We ran r2SCAN+rVV10 on Tl3PuSb2S6 (space group P-1) and found that its electron effective mass for density of states calculations is 0.43 m₀, its N_C (300 K) is 7.1e+18 per cm³, its energy of the next same-spin conduction band above the lowest conduction band is 0.14 eV, its m_dh* is 17 m₀, its effective valence band density of states (300 K) is 1.8e+21 per cm³ and its valence-band separation E_v1 − E_v2 within the VBM spin channel is 0.16 eV. When monoclinic BaVO3 (space group Cm) is calculated with r2SCAN+U, the effective valence band density of states (300 K) is 2.8e+20 per cm³, the valence-band separation E_v1 − E_v2 within the VBM spin channel is 0.00 eV and the energy separation between the spin-up and spin-down valence-band maxima is 1.75 eV. We ran r2SCAN on tetragonal ordered Hf1.5Ti0.5Zn (space group P4/mmm) and found that its average Hf Bader charge is 0.59 e, its average Ti Bader charge is 0.46 e and its average Zn Bader charge is -1.12 e. When monoclinic Zr6B2CS3 (space group C2/m) is calculated with r2SCAN, the interband contribution to ε_2 at 3 eV is 12 and the interband contribution to ε_2 at 5 eV is 8.9.